DFT results

Compound; Case; Theory; Remark; Result
anosovite-type Ta3N5; point defect Ru_Ta, 8f Wyckoff site, 6 N neighbours, mean distance 2.09 Å; r²SCAN with HSE06 band edges; "less sure for a partly filled d or f shell; a charge may not be stable"; "E(0/-) - E_VBM 1.41 eV; E_CBM - E(0/-) 0.86 eV; E(-/2-) - E_VBM 1.57 eV; E_CBM - E(-/2-) 0.70 eV; E(2-/3-) - E_VBM 2.15 eV; E_CBM - E(2-/3-) 0.12 eV"
otherwise hydrogen-saturated 2×1 silicon (001) surface; band of the symmetric Si-H stretch of SiH3 bonded to Si (one mode per cell) at the reacting site after the step Si2H6(g) → SiH3* + SiH3* (at neighbouring atoms of two dimers in one row (bare Si and bare Ge)), cell area 2.4 nm²; r²SCAN+rVV10; "not checked against measurements; this method's intensities are noisy on Si and Ge, and weak ones by twofold or more; the product may have lower forms"; surface-normal component of the infrared intensity per cell 10 km/mol